Calculated properties

| Formula | Symmetry | Case | Method | Remark | Result |
|---|---|---|---|---|---|
| a-GaZnO (Ga:Zn = 1:1) | - | metal atom (of those within 4 Å) whose 1s level changes most at an O vacancy (charge +2) | r2SCAN ΔSCF | not checked against measurements; a learned potential made the glass; without the cell's charged background, about 0.2 eV higher per unit of positive charge; some sites include a lasting rearrangement of the glass | ΔEB(Ga 2p) relative to the Ga average in the defect-free film (mean of 9 sites where the atom is Ga) 0.83 eV; lowest Ga 2p binding energy shift among 9 Ga sites with respect to the Ga average in the defect-free film 0.43 eV; maximum ΔEB(Ga 2p) over 9 Ga-occupied sites, referenced to the mean for Ga in the defect-free film 1.14 eV |
| AlH(CH3)2(ads) → Al(CH3)2(ads) + H(ads) on Al3Ti(110) (Al termination, I precoverage 6.4 nm⁻²) | - | 1.4 nm² cell | harmonic transition-state theory on RPBE//rev-vdW-DF2 | the layer has a lower arrangement that the search missed; the barrier may be far too high, as the path may not begin at the reactant's lowest pose; counts from the reactant's rearranged layer; the top may be too high, as its layer is in a higher form than the reactant's; any barrier to entering the layer is left out | log10(sr) at 300 °C, with sr the reactive sticking coefficient without blocking by the layer -10.9 |
| OsSi | Pm-3m, #221 | freestanding 3.09-nm-thick (100)-oriented thin film, 21 atomic layers, both faces Si-terminated | DFT-r2SCAN | not checked against measurements; magnetic here, unlike the bulk, perhaps spuriously | excess energy with respect to bulk at 0 K with diamond-cubic silicon as the reference for surplus atoms 0.119 eV atom⁻¹; nominal-area surface energy γ (0 K, excess atoms at the chemical potential of bulk Si in the diamond structure) 2.31 J m⁻² |
| elementary step SiH3Cl* → SiH3* + Cl* on RuSi(110) (CsCl structure, Ru/Si termination) precovered with 12.3 F nm⁻² | - | 0.97 nm² cell | optB88-vdW//rev-vdW-DF2 | the same calculation in rev-vdW-DF2 missed its lab check on clean surfaces' barriers; the layer has a lower arrangement that the search missed; the barrier may be far too high, as the path may not begin at the reactant's lowest pose; the surface itself rearranges; counts from the reactant's rearranged layer; the top may be too high, as its layer is in a higher form than the reactant's; may include a further rebuilding of the surface; only an estimate, as no saddle converged; it binds differently on the clean surface | ETS(covered) − ETS(clean), both relative to the gas phase 1.72 eV |
| a-GaZnO (Ga:Zn = 5:1) | - | O atom (bonded to 3 Ga; 3.73 Å from the defect) at interstitial H (charge -1; as a hydroxyl; nearest metals Zn at 2.2 Å, Ga at 2.6 Å, Ga at 2.7 Å, Ga at 2.8 Å and Ga at 2.9 Å) | HSE06 on r2SCAN geometries | such values missed their lab check; a learned potential made the glass; metals trap two of the electrons; includes a lasting rearrangement of the glass | ¹⁷O C_Q 6.29 MHz |
| InP (F-43m) with As on 6.25% of the P sites (1.2×10²¹ cm⁻³) | - | periodic array of neutral dopants, at the undoped r2SCAN+rVV10 lattice, no spin-orbit coupling | HSE06 on r2SCAN geometries | not checked against measurements | no. of free carriers per dopant (host conduction or valence band) 0.00; calculated undoped host band gap 1.389 eV; calculated HOMO–LUMO gap of the doped supercell over the sampled k-points 1.356 eV |
| amorphous phase of In-Ga-Zn-O with 1:4:1 cation stoichiometry | - | O atom (bonded to 1 In and 2 Ga; 2.97 Å from the defect) at an O vacancy holding two H (charge +2; as one H on metal and a hydroxyl; the missing O was bonded to 2 Ga and 1 Zn; nearest metals Ga at 1.9 Å, Ga at 2.2 Å, Zn at 2.6 Å, Ga at 3.0 Å and Ga at 3.6 Å) | DFT-r2SCAN | not checked against measurements; a learned potential made the glass; without the cell's charged background, about 0.2 eV higher per unit of positive charge; with the core hole its sign may differ | O 1s BE shift (initial state only) vs. mean O BE of the defect-free film 0.42 eV; initial-state O 1s core-level binding energy shift relative to the same atom in the defect-free structure 0.16 eV |
| Ga2O3 in the amorphous phase | - | Ga atom (with a share of the trapped electrons; neighbours O at 1.90, 1.92 and 1.93 Å; nearest metal Ga at 2.42 Å; 1.56 Å from the defect) at an O vacancy with one H 2.1 Å away (charge -1; as H on metal; the missing O was bonded to 3 Ga; the metals nearest to the vacant site are Ga at 1.4 Å, Ga at 1.6 Å, Ga at 2.2 Å, Ga at 3.2 Å and Ga at 3.6 Å) | DFT-r2SCAN | such values missed their lab check; a learned potential made the glass; metals trap two of the electrons | nuclear quadrupole coupling constant C_Q of ⁷¹Ga 33.3 MHz; quadrupolar asymmetry parameter ηQ 0.70 |